DFT results

Compound & Symmetry & Case & Theory & Remark & Smallest-magnitude principal value of the ¹³C hyperfine tensor [MHz] & A(¹³C) principal value (second largest in magnitude) [MHz] & Principal ¹³C hyperfine coupling constant of largest magnitude [MHz] & Core polarisation term of the ¹³C isotropic HFCC [MHz] \\
\hline
4H-carborundum & - & carbon-site fluorine, 4H polytype, charge 0, spin 1/2, on the quasi-cubic site of C, about Cs symmetry, nucleus: C with 4 Si at 1.83 to 1.89 Å, 1.83 Å from the atom with the most spin, mean of 2 alike & HSE06 hybrid DFT & - & 18.8 & 19.0 & 25.9 & -0.19 \\
cubic C (carbon) & Fd-3m & vacancy, charge +1, spin 1/2, about C2v symmetry, nucleus: C with 3 C at 1.48 to 1.50 Å, with the most spin, mean of 2 alike & HSE06 hybrid DFT & - & 116 & 117 & 277 & -61.3 \\
α-quartz silicon(IV) oxide & P3221 & pair made of silicon-site tin and oxygen-site carbon, charge +1, spin 1/2, about C1 symmetry, nucleus: C with 2 O at 1.36 to 1.42 Å and 1 Si at 1.97 Å, part of the defect and with the most spin & HSE06 hybrid DFT & this charge is never the stable one & 118 & 119 & 351 & -88.2 \\
w-aluminium nitride & - & pair made of a vacant aluminum site and nitrogen-site carbon, charge -1, spin 1/2, about Cs symmetry, nucleus: C with 3 Al at 1.93 to 1.94 Å, part of the defect, 3.4 Å from the atom with the most spin & HSE06 hybrid DFT & this charge is never the stable one & 2.31 & -8.11 & 9.84 & 1.40 \\
α-Al2O3 & R-3c & C on Al's site next to a vacancy of Al, charge 0, spin 1, about C1 symmetry, nucleus: C with 3 O at 1.28 to 1.29 Å, part of the defect, 6.52 Å from the atom with the most spin & HSE06 hybrid DFT & the ground state is unsure & -0.33 & -0.39 & 0.73 & 0.00 \\